With r2SCAN, we obtain for ZnLiNaP$_2$O$_7$ (C222$_1$) an average volume per atom of 12.3 Å^3/atom.
With r²SCAN+rVV10, we obtain for AuSiTe (Pnma) a D(E$_F$) of 0.19 per eV per atom.
Calculations on In$_4$Rh$_2$Hf$_5$ (Pbam) with r2SCAN yield an interband contribution to ε$_2$ at 0.5 eV of 50, an interband contribution to ε$_2$ at 0.75 eV of 49, an interband contribution to ε$_2$ at 1 eV of 40, an interband contribution to ε$_2$ at 1.25 eV of 31, an interband contribution to ε$_2$ at 1.5 eV of 30 and an interband contribution to ε$_2$ at 2 eV of 25.
With r2SCAN, we obtain for SrAg2InSn (Imm2) a ρ × λ (worst axis) of 20.7 ×10⁻¹⁶ Ω m².
With r2SCAN, we obtain for Zr6NiSe2 (P-62m) a real relative permittivity (n² − k²) at 633 nm of -0.85 and an imaginary relative permittivity (2nk) at 633 nm of 23.
With r2SCAN, we obtain for Cr$_4$Ti$_2$C$_3$As$_3$ (C2/c) an average Bader volume of Ti of 8.6 Å3, an average Bader volume of Cr of 9.1 Å3, an average Bader volume of C of 11.8 Å3 and an average Bader volume of As of 19.2 Å3.
With r2SCAN, we obtain for Ga$_6$Ti$_5$Hf (Immm) an average Bader volume of Hf of 15.8 Å3, an average Bader volume of Ti of 12.0 Å3 and an average Bader volume of Ga of 19.1 Å3.
Calculations on Pd$_2$Y$_6$O (P2$_1$/c) with r2SCAN yield an average Bader volume of Y of 21.3 Å3, an average Bader volume of Pd of 37.9 Å3 and an average Bader volume of O of 14.4 Å3.